Computed values

4H-carborundum, H interstitial neighboring a missing Si atom, 4H polytype, charge 0, spin 3/2, on the hexagonal site of Si, about C3v symmetry, nucleus: Si with 4 C at 1.88 to 1.89 Å, 4.61 Å from the atom with the most spin, mean of 3 alike by HSE06 (remark: a state with opposed spins is lower; not HSE06's ground state; the isotropic part lacks core polarization) => weakest principal silicon-29 hyperfine coupling -1.35 MHz, ²⁹Si A-tensor principal component of second-largest magnitude -1.43 MHz, ²⁹Si A-tensor eigenvalue of greatest magnitude -2.74 MHz